Computed values

1. triclinic C8H10N2Se6 in P1: MS1 (remark: doubtful: the gap is so narrow that the bands may be inverted) conduction-band effective mass 4.24 m_0
2. orthorhombic Al2Ga3Zr3 in Pmmm, +0.75% biaxial strain in the (100) plane: r²SCAN a-axis lattice constant 3.997 Å, unit cell dimension b 4.235 Å, length of lattice vector c 8.651 Å, density 6.086 g/cc, average nearest-neighbor distance 2.842 Å, smallest first-neighbour distance of gallium 2.780 Å
3. monoclinic Be4CdSTe6Zn2 in Cm: PET-MAD-S 1.6 (machine-learned potential) V/N 24.4 Å3/atom
4. monoclinic Li2S6SiY2 in Cc: SevenNet-0 (machine-learned potential) bulk modulus B_0 32 GPa
5. tetragonal Al4NiPtRu2 in P4mm: HSE06 bulk modulus B_0 202 GPa
6. beta-SSn in Cmcm, +1% biaxial strain in the (001) plane: HSE06 a-axis lattice constant 4.122 Å, unit cell dimension b 11.86 Å, length of lattice vector c 4.064 Å, density 5.040 g/cc, average nearest-neighbor distance 2.559 Å, smallest first-neighbour distance of tin 2.559 Å [observed: unstrained SSn (herzenbergite, Pnma): density = 5.22 g/cm³]
7. trigonal C6H10O3 in P32, at 4 GPa: rVV10 calculated VBM–CBM gap 4.24 eV
8. trigonal Au2Pd2Sn in P3m1: MACE-MPA-0 (machine-learned potential) bulk modulus B_0 104 GPa